First-principles data

Al4NbC5 in I4/m by hybrid DFT (HSE06) -> N(E) within ~0.2 eV of EF 0.414 states/eV per atom
GaMnGe in P4/nmm, tetragonal by DFT (r2SCAN) -> N(E) within ~0.2 eV of EF 0.385 states/eV per atom, spin polarization P close to the Fermi level 43.06 %, highest spin moment of any atom 2.581 μ_B [expt.: ordered moment = 1.66 μB (Cu2Sb type, for Mn, M(I) site)]
Mo2Zr3HfSi4 in Amm2, orthorhombic, (001) biaxial strain, ε = +1% by DFT (r2SCAN) -> N(E) within ~0.2 eV of EF 0.341 states/eV per atom, strain energy per atom 3.537 meV atom⁻¹, average in-plane stress (tensile positive) 3.259 GPa
AlGa3Ta4 in Pmm2, orthorhombic by DFT-LDA -> N(E) within ~0.2 eV of EF 0.241 states/eV per atom
Zn2Co2ZrHf in Amm2, orthorhombic, strained +3% in shear between [010] and [100] by DFT (r2SCAN) -> N(E) within ~0.2 eV of EF 0.520 states/eV per atom, strain energy per atom 4.666 meV atom⁻¹, shear stress 3.357 GPa
Zn2CoMn in I4/mmm, tetragonal, under 6 GPa pressure by hybrid DFT (HSE06) -> N(E) within ~0.2 eV of EF 0.224 states/eV per atom, spin polarization P close to the Fermi level 12.21 %, highest spin moment of any atom 3.879 μ_B
GaMn2Ta in P4/mmm, tetragonal by DFT (PBEsol) -> N(E) within ~0.2 eV of EF 0.657 states/eV per atom, mean carrier speed at the Fermi energy 2.528 10⁵ m/s, spin polarization P close to the Fermi level -63.92 %, arithmetic mean of the Voigt and Reuss shear moduli 100.1 GPa, VRH-averaged elastic modulus E 259.7 GPa, elastic stiffness constant C11 348.2 GPa
Mn2CoZnC in P4/mmm by DFT (PBEsol) -> N(E) within ~0.2 eV of EF 0.872 states/eV per atom, spin polarization P close to the Fermi level -46.41 %, arithmetic mean of the Voigt and Reuss shear moduli 48.60 GPa, VRH-averaged elastic modulus E 135.0 GPa, elastic stiffness constant C11 334.6 GPa, elastic stiffness constant C12 150.4 GPa
FeBaGeO6 in P312, trigonal by PBEsol+SOC -> N(E) within ~0.2 eV of EF 0.470 states/eV per atom, highest spin moment of any atom 1.839 μ_B, largest orbital moment magnitude on any atom 0.002 μ_B
AuMgCa2N in P4/mmm, tetragonal, with the lattice vectors of Ca2MgZnN by r²SCAN+SOC -> N(E) within ~0.2 eV of EF 0.391 states/eV per atom
Ni7Fe2 in P-62m, hexagonal, (10-10) biaxial strain, ε = -1.2% by DFT (PBEsol) -> N(E) within ~0.2 eV of EF 0.916 states/eV per atom, spin polarization P close to the Fermi level -56.44 %, highest spin moment of any atom 2.602 μ_B, strain energy per atom 3.980 meV atom⁻¹, average in-plane stress (tensile positive) -5.021 GPa
Al2InNSb2 in Cm, monoclinic by MS-PBEl -> N(E) within ~0.2 eV of EF 0.261 states/eV per atom
GaAu4Ca2Ge3 in P-4m2, tetragonal, under 4 GPa pressure by AM05 (remark: doubtful: the average over energy may be far from the value at the Fermi level itself, and can even change the other way) -> N(E) within ~0.2 eV of EF 0.372 states/eV per atom
Ta3VC4 in Pm-3m, +1.6% uniaxial strain along [001], other dimensions held by AM05 -> N(E) within ~0.2 eV of EF 0.451 states/eV per atom
Pd7Ge in Fm-3m, cubic, (001) biaxial strain, ε = -1.2% by optPBE-vdW -> N(E) within ~0.2 eV of EF 1.345 states/eV per atom, strain energy per atom 1.586 meV atom⁻¹, average in-plane stress (tensile positive) -1.440 GPa
CuRuW in I4mm, tetragonal, (110) biaxial strain, ε = +2% by AM05 -> N(E) within ~0.2 eV of EF 0.946 states/eV per atom, mean carrier speed at the Fermi energy 2.057 10⁵ m/s
Ga6PtCa in P4/mmm, tetragonal by vdW-DF-C09 -> N(E) within ~0.2 eV of EF 0.277 states/eV per atom
Cd2Zn4Mn in I4/mmm, tetragonal by PBEsol+SOC (remark: not the ground state) -> N(E) within ~0.2 eV of EF 0.603 states/eV per atom, highest spin moment of any atom 2.710 μ_B, largest orbital moment magnitude on any atom 0.002 μ_B
AlPtCoTi in Pmma, orthorhombic, uniaxial [010] strain of +1.5%, laterally clamped by DFT (PBEsol) -> N(E) within ~0.2 eV of EF 0.697 states/eV per atom, strain energy per atom 2.257 meV atom⁻¹, tension-positive uniaxial stress 3.582 GPa
GaFeLu2C in P4/mmm, tetragonal by hybrid DFT (HSE06) -> N(E) within ~0.2 eV of EF 0.406 states/eV per atom
PtBaTeSe6 in P312, trigonal by DFT (PBEsol) -> N(E) within ~0.2 eV of EF 0.496 states/eV per atom
FePd3Co2 in Pmm2, orthorhombic, uniaxial [001] strain of -1.5%, laterally clamped by AM05 -> N(E) within ~0.2 eV of EF 0.991 states/eV per atom, spin polarization P close to the Fermi level -72.50 %, highest spin moment of any atom 2.914 μ_B
Ba2Fe2OSe2Cl2 in I4/mmm by DFT-LDA -> N(E) within ~0.2 eV of EF 0.556 states/eV per atom, spin polarization P close to the Fermi level -80.72 %, highest spin moment of any atom 3.416 μ_B
Pd3TeSSe4 in P3m1, trigonal by rev-vdW-DF2 -> N(E) within ~0.2 eV of EF 0.449 states/eV per atom